First-principles data

When monoclinic potassium sodium gallium bromide (K3Na2GaBr6) in C2/m, monoclinic is calculated with r2SCAN+rVV10, the hole mass (along b) is 3.6 m_e, the hole mass (at 5° from c) is 4.7 m_e and the hole mass (at 5° from the normal to the bc plane) is 27 m_e.
When monoclinic C8H2Br4S2 in C2/c, monoclinic is calculated with r2SCAN+rVV10, the hole mass (along b) is 2.8 m_e and the hole mass (at 5° from [101]) is 43 m_e.
We ran r2SCAN+rVV10 on tetragonal sodium copper vanadium selenide (NaCu2VSe4) in P-42m, tetragonal and found that its hole mass (in the ab plane) is 0.47 m_e.
When NdPSe4 in P-1 is calculated with r2SCAN+rVV10, the hole mass (at 13° from the normal to the ac plane) is 0.93 m_e, the hole mass (at 22° from [101]) is 1.5 m_e and the hole mass (at 23° from [10−1]) is 13 m_e.
We ran r2SCAN+U on FeSb3(PO4)6 in R3 and found that its hole mass (in the ab plane) is 19 m_e and its hole mass (along c) is 5.6 m_e.
When monoclinic C5H9ClN6O2 in P21, monoclinic is calculated with r2SCAN+rVV10, the hole mass (at 8° from a) is 1.3 m_e, the hole mass (at 8° from the normal to the ab plane) is 12 m_e and the hole mass (along b) is 43 m_e.
When AgMnSnS4 in Imma is calculated with r2SCAN, the hole mass (along c) is 0.66 m_e, the hole mass (along a) is 1.8 m_e and the hole mass (along b) is 2.5 m_e.
We ran r2SCAN+rVV10 on C12H12Br2N2Zn in P-1 and found that its hole mass (at 8° from [101]) is 11 m_e and its hole mass (at 10° from b) is 35 m_e.
We ran r2SCAN on ZnSnWO6 in P-31c and found that its hole mass (in the ab plane) is 2.9 m_e and its hole mass (along c) is 3.2 m_e.
We ran r2SCAN on trigonal mercury zinc sulfide (HgZnS2) in P3m1, trigonal and found that its hole mass (in the ab plane) is 0.92 m_e and its hole mass (along c) is 1.8 m_e.
When monoclinic H3ISi in P21/c, monoclinic is calculated with r2SCAN+rVV10, the hole mass (at 14° from a) is 4.2 m_e, the hole mass (along b) is 5.3 m_e and the hole mass (at 14° from the normal to the ab plane) is 8.5 m_e.
When orthorhombic Cl3IZn2 in Pmm2, orthorhombic is calculated with r2SCAN+rVV10, the hole mass (along a) is 0.29 m_e and the hole mass (along b) is 2.7 m_e.